Computed values

crystal; space group; system; method; result
ordered Hf0.75Ti0.25Se1.25Te0.75; P3m1; pressure: 4 GPa; r2SCAN+rVV10; average DOS within approximately ±0.4 eV of the Fermi level 0.272 states/eV per atom
Rh10SnPb; C2/m; -; WC; average DOS within approximately ±0.4 eV of the Fermi level 1.257 states/eV per atom
Pt3Au6ZnHg2; Cmm2; +2% biaxial strain in the (100) plane, other dimensions held; r2SCAN+SOC; average DOS within approximately ±0.4 eV of the Fermi level 0.329 states/eV per atom
Y6BiO12; R-3; -2.4% [0001] uniaxial strain; r2SCAN+SOC; "average DOS within approximately ±0.4 eV of the Fermi level 0.571 states/eV per atom; total energy per atom referenced to zero strain 5.447 meV/atom; uniaxial stress (tension positive) -5.248 GPa"
VW3; I4/mmm; -; BEEF-vdW; average DOS within approximately ±0.4 eV of the Fermi level 0.475 states/eV per atom
Co3NiCu2Sn2; Fmmm; -; rVV10; "average DOS within approximately ±0.4 eV of the Fermi level 1.020 states/eV per atom; spin polarization near EF -32.96 %; maximum local spin moment 0.598 μ_B"
1T''-niobium ditelluride; -; -; SCAN; average DOS within approximately ±0.4 eV of the Fermi level 0.386 states/eV per atom
LaRu2Si2N; I4/mmm; -; DFT-LDA; average DOS within approximately ±0.4 eV of the Fermi level 0.373 states/eV per atom
YScSn2; Pm; -; vdW-DF-cx; average DOS within approximately ±0.4 eV of the Fermi level 0.593 states/eV per atom
NiCu4; I4/m; -; r2SCAN meta-GGA; average DOS within approximately ±0.4 eV of the Fermi level 0.472 states/eV per atom
V5Ag; P2/m; -; DFT-LDA; average DOS within approximately ±0.4 eV of the Fermi level 1.058 states/eV per atom
MgMnAl; Pmmm; -; N12; "average DOS within approximately ±0.4 eV of the Fermi level 0.852 states/eV per atom; spin polarization near EF -44.18 %; maximum local spin moment 2.016 μ_B"